DFT results

DFT-r2SCAN predicts that an O atom (bonded to 2 In and 2 Ga; 2.86 Å from the defect) at an O vacancy holding two H (charge +2; as one H on metal and a hydroxyl; the missing O was bonded to 2 In and 1 Zn; nearest metals In at 2.1 Å, In at 2.1 Å, Zn at 2.6 Å, Zn at 3.6 Å and Zn at 3.6 Å) in low-density a-InGaZnO4 model with ρ = 5.53 g·cm⁻³ (remark: such values missed their lab check; a learned potential made the glass; the sign means little, as η is near 1) has a ¹⁷O C_Q of 2.48 MHz and a η (EFG) of 0.97.